Computed values

Q: What does DFT-r2SCAN give for a (1 0 0) slab of GeSi$_5$ (I$\bar{4}$m2, tetragonal) (H-passivated thin film, t = 5.8 Å)?
A: The ionization potential is 4.95 eV.

Task: estimate the DFT (LDA) result for a (1 1 0) slab of 3C-silicon carbide (F$\bar{4}$3m, cubic) (H-passivated thin film, t = 9.3 Å).
Answer: ionization potential 5.26 eV

Q: What does revPBE give for a (001) thin film of scandium nitride (t ≈ 11 Å, outermost Sc atoms replaced with Al)?
A: The ionization potential is 5.23 eV.

Q: What does DFT-PBEsol give for the (100) surface of LaScAl2O6 (Imm2) (7.9 Å film) (remark: doubtful: the cell's symmetry or starting geometry may have kept it from a lower structure)?
A: The ionization potential is 6.31 eV.

Task: estimate the HSE06@PBE result for the (11-20) surface of GaAlN2 (R-3m) (8.8 Å film).
Answer: ionization potential 5.52 eV

Task: estimate the LAK result for a (1 0 0) slab of SnHfO$_4$ (tin hafnium oxide) (Cmmm, orthorhombic) (film thickness 13.5 Å).
Answer: ionization potential 7.78 eV

Q: What does DFT-PBEsol give for a (1 0 0) slab of SrPbHf$_2$O$_6$ (strontium lead hafnium oxide) (I$\bar{4}$2m, tetragonal) (film thickness 8.6 Å)?
A: The ionization potential is 5.72 eV.

Q: What does HSE06@PBE give for a (0 0 1) slab of NaSb (sodium antimonide) (P2$_1$/c, monoclinic) (film thickness 5.5 Å)?
A: The ionization potential is 3.94 eV.

Q: What does HSE06@PBE give for a freestanding sheet of stannous sulfate (Pnma, orthorhombic) (N = 2 layers)?
A: The ionization potential is 8.84 eV.

Task: estimate the DFT (LDA) result for the (11-20) surface of GaAlAsBi (R3m) (8.4 Å film).
Answer: ionization potential 4.76 eV

Task: estimate the PBEsol+D3(BJ) result for a freestanding sheet of Li$_4$OI$_2$ (I4/mmm, tetragonal) (N = 3 layers).
Answer: ionization potential 6.00 eV

Q: What does DFT-r2SCAN give for a (110) thin film of TiSnS$_4$ (titanium tin sulfide) (film thickness ~8 Å, plane indexed on the ordered lattice)?
A: The ionization potential is 6.32 eV.

Task: estimate the DFT (LDA) result for the (11-20) surface of AgGaSeTe (P3m1) (3.8 Å film) (remark: doubtful: the cells may differ in a second way, such as a distortion that only some of them made, so their differences needn't come from the stated change).
Answer: ionization potential 5.93 eV

Task: estimate the revPBE+D3(BJ) result for a sheet of BiSbTe3.
Answer: ionization potential 5.02 eV

Task: estimate the DFT-PBEsol result for a (11$\bar{2}$0) slab of Al$_2$PAs (R3m, rhombohedral) (film thickness 9.9 Å).
Answer: ionization potential 5.49 eV

Task: estimate the DFT-PBEsol result for a (11$\bar{2}$0) slab of Ga$_2$NAs (R3m, rhombohedral) (film thickness 3.6 Å).
Answer: ionization potential 5.48 eV

Q: What does DFT-PBEsol give for the (100) surface of ZrO2 (P42/nmc) (3.6 Å film)?
A: The ionization potential is 6.15 eV.

Task: estimate the r2SCAN+rVV10 result for a freestanding sheet of GeBiSbSe$_4$ (R3m, rhombohedral) (layer count 1) (remark: doubtful).
Answer: ionization potential 4.91 eV

Task: estimate the DFT-HSE06 result for a (1 0 0) slab of Ga$_3$PSb$_2$ (I$\bar{4}$m2, tetragonal) (film thickness 4.2 Å).
Answer: ionization potential 5.14 eV

Task: estimate the DFT-PBEsol result for a (0 1 0) slab of InGa$_2$Al$_3$N$_6$ (indium gallium aluminum nitride) (Cm, monoclinic) (film thickness 4.8 Å).
Answer: ionization potential 5.71 eV

Task: estimate the DFT-PBE result for a (11$\bar{2}$0) slab of InGaPSb (P3m1, trigonal) (film thickness 4.2 Å).
Answer: ionization potential 5.23 eV

Q: What does DFT (LDA) give for the (100) surface of ZnSiO3 (C2/m) (5.9 Å film)?
A: The ionization potential is 7.47 eV.

Task: estimate the HSE06@PBE result for a (0001) slab of rh-indium oxide (film thickness 9.7 Å).
Answer: ionization potential 7.70 eV
Experiment gives In2O3 (Ia-3) an ionisation energy of 8.15 eV.

Task: estimate the r2SCAN+D4 result for a freestanding sheet of Bi$_3$SbS$_2$Te$_4$ (Cm, monoclinic) (layer count 1) (remark: doubtful).
Answer: ionization potential 5.45 eV